Calculated properties

| formula | symmetry | system | method | remark | result |
|---|---|---|---|---|---|
| WRu6Ga5 | Cmmm | - | r2SCAN | - | magnetization M 0.0 Bohr magnetons per atom |
| CaZrSb | P4/nmm | - | r2SCAN | - | elastic shear modulus 38 GPa; Young's modulus of elasticity 96 GPa |
| SrPt2As2 (21-2) surface | P2_1/c | - | r2SCAN | - | E_surf 0.7 J/m^2 |
| Li2FeI4 | Pnma | - | r2SCAN | - | magnetization M 0.0 Bohr magnetons per atom |
| Ga8Ge | Fmmm | - | r2SCAN+rVV10 | - | enthalpy of formation 0.1 eV atom⁻¹ |
| CsAg3Se2 | C2/m | - | HSE06 | - | theoretical E_g (direct) 0.97 eV; theoretical band gap with SOC 0.93 eV |
| SrIBr | Pnma | - | the study of doping limits (r2SCAN+rVV10, against HSE06's band edges) | - | n-type doping limit below the conduction band minimum -0.36 eV |
| La6BiSe3 | P2_1/m | - | r2SCAN | the magnetic order is undecided | maximum local magnetic moment 0.19 μ_B; spontaneous magnetization 0.05 T; absolute value of the spin polarization at E_F 22 %; energy by which FM order is favored over the best competing order -1 meV per magnetic atom |
| magnesium metasilicate orthopyroxene (001) surface | - | - | r2SCAN | - | E_surf 1.2 J/m^2 |
| Cu2ZnGeTe3S | Cm | Co interstitial defect (Co_i) | the study of a defect (r2SCAN+rVV10, against HSE06's band edges) | - | defect formation energy for a midgap Fermi level, minimized over the allowed atomic chemical potentials 1.63 eV; midgap interstitial formation energy E_form relative to the elemental phase 1.17 eV |
| CaCu4Al8 | I4/mmm | - | r2SCAN+rVV10 | - | theoretical energy gap 0.0 eV |
| Ba7In3O2 | I4/mmm | - | r2SCAN | - | maximum local magnetic moment 0.58 μ_B; spontaneous magnetization 0.00 T; absolute value of the spin polarization at E_F 0.00 %; energy by which FM order is favored over the best competing order -7 meV per magnetic atom |